DFT results

Task: estimate the DFT-LDA result for Ga_{i} (q = 0) in In5GaAs3Sb3 (Cm) (36-atom cell, chemical potentials of the pure elements) (remark: doubtful: it includes the strain energy of another functional's geometry).
Answer: formation energy 0.7 eV

Q: What does optB88-vdW give for V_{Sn} (q = 0) (4-fold site) in Ba2Zn4AlSn3 (P-4m2) (30 atoms per supercell)?
A: The density of states within about 0.4 eV of the Fermi level is 0.335 states/eV per atom.

Q: What does PET-OMat-S (machine-learned potential) give for Rh_{i} (q = 0) in Na2LiRhCl6 (R3) (30-atom cell, chemical potentials of the pure elements)?
A: The formation energy is 2.8 eV.

Task: estimate the r²SCAN+rVV10 result for Au_{Ge} (site 1 of 2) in gamma-GeSe (P6_3mc) (sublattice concentration 1/16).
Answer: lattice constant a 3.720 Å, lattice constant c 15.58 Å, mean distance from the doped site to its 3 nearest neighbours 2.664 Å and change in volume per atom -1.665 %

Task: estimate the r²SCAN+SOC result for a neutral S-on-Sn antisite in SrSnS2F (P4/nmm) (40-atom cell).
Answer: density of states within about 0.4 eV of the Fermi level 0.209 states/eV per atom

Task: estimate the PET-OMat-S (machine-learned potential) result for V_{Ga} (q = 0) (next to 3 Pt) in Zr2PtPdGa2 (P-6m2) (36-atom cell, chemical potentials of the pure elements).
Answer: formation energy 2.1 eV

Task: estimate the GGA-PBEsol result for V_{Cd} (q = 0) (next to 2 Se and 2 Te) in Cd2HgSeTe2 (Cm) (36-atom cell, chemical potentials of the pure elements).
Answer: formation energy 2.3 eV

Q: What does SOGGA give for zircon-type EuCrO4?
A: The largest spin moment on one atom is 6.300 μB.

Q: What does r²SCAN give for B_{C} (site 4 of 5) in GeC (P3m1) (sublattice concentration 1/15)?
A: The calculated widest gap near the Fermi level is 1.822 eV and the calculated gap between filled and empty levels is 0.000 eV.

Task: estimate the GGA-PBEsol result for a SmTlS2(11-20) slab (R-3m) (4.1 Å slab).
Answer: surface energy 0.5 J/m²

Q: What does r²SCAN+rVV10 give for a double perovskite Sc2MnNiO6(010) slab (8.0 Å slab) (remark: not the ground state)?
A: The net magnetic moment is 0.5 μB per atom.

Task: estimate the GAM result for LaScNi2Sn2 (P-3m1).
Answer: formation energy -0.5 eV per atom

Q: What does r²SCAN0 give for a neutral Na vacancy in NaIO3 (Pnma) (40-atom cell) (remark: doubtful)?
A: The calculated widest gap near the Fermi level is 3.505 eV.

Q: What does HSE06+D3 give for InGa5Se2S4 (Cm)?
A: The volume is 24 Å³ per atom.

Q: What does HSE give for He_{i} (q = 0) in Sc6ReO12 (R-3) (38 atoms per supercell)?
A: The calculated widest gap near the Fermi level is 1.809 eV, the calculated gap between filled and empty levels is 1.596 eV, the net spin moment of the cell is 2 μB and the largest spin moment on one atom is 0.544 μB.

Q: What does HSE give for BeZn2Hg2Te5 (P1)?
A: The mean distance from Hg to its 4 nearest neighbours is 2.826 Å.

Task: estimate the r²SCAN+D3(BJ)-ATM result for a neutral Rh-on-V antisite in V2Rh9Al (P4/mmm) (48-atom cell).
Answer: density of states within about 0.4 eV of the Fermi level 0.805 states/eV per atom

Task: estimate the HSE result for Ni_{Nb} (q = 0) in Nb6NiAu (Pm-3) (32 atoms per supercell).
Answer: density of states within about 0.4 eV of the Fermi level 0.835 states/eV per atom

Task: estimate the GGA-PBEsol result for Zr3TiN4 (P-1) (remark: doubtful: it relaxed to a cell whose proportions differ from the given one's by over 8%).
Answer: density of states within about 0.4 eV of the Fermi level 0.373 states/eV per atom

Q: What does PET-OMat-S (machine-learned potential) give for ScVFe2 (P4/mmm) (remark: without LO-TO splitting)?
A: The highest zone-center phonon frequency is 363 cm⁻¹.

Task: estimate the HSE result for a Rb2PdPtO4(010) slab (Amm2) (4.9 Å slab).
Answer: work function 3.3 eV

Task: estimate the DFT-LDA result for Tl_{In} in InGaAlSb3 (P2) (sublattice concentration 1/4) (remark: doubtful: it includes the strain energy of another functional's geometry).
Answer: substitution energy 0.5 eV

Task: estimate the r²SCAN result for Zr8AlIn3 (Imm2).
Answer: bulk modulus 105 GPa

Q: What does HSE give for a (001) film of In2Se (about 9 Å thick)?
A: The calculated band gap is 0.0 eV.